We ran rVV10 on C7H10Se5 (P1, No. 1) and found that its energy of formation is 0.09 eV per atom.